Simulation summary

BeSe2Zn [Cm, #8], uniaxially strained by +1.6% along [010]
functional: r²SCAN
electron effective mass m*: 0.19 m₀

urea phase IV (CH4N2O), 2 GPa
functional: LDA
electron effective mass m*: 1.74 m₀

CaHfO3 [R-3, #148]
functional: HSE06
electron effective mass m*: 0.49 m₀

cubic BaZrO3 [Pm-3m], -3% biaxial strain in the (110) plane
functional: r²SCAN
electron effective mass m*: 0.49 m₀